First-principles data

crystal; system; functional; intrinsic atomic orbital charge on Co [e]; intrinsic atomic orbital charge on the malonate ligand [e]; mean intrinsic atomic orbital charge per water ligand [e]; intrinsic atomic orbital charge on the most positive H [e]
Co(C3H3O4)(H2O)5²⁺ (aq); "octahedral, singlet, ligand bound by 1 carboxyl O, protonated at carboxyl O; ligand, in any protonation state: malonate"; ωB97M-V/SMD//B3LYP-D4 with no outer waters; 1.50; -0.46; 0.19; 0.455